Crystal, Symmetry, System, Functional, Result
rhombohedral La2ON, R-3m, -, PBEsol, density 7.40 g/cm³; energy above competing phases -12 meV/atom; states at Fermi level 0.30 per eV per atom
Rb2TeSe4, C2/m, (110) surface, r2SCAN+rVV10, ionization potential 3.80 eV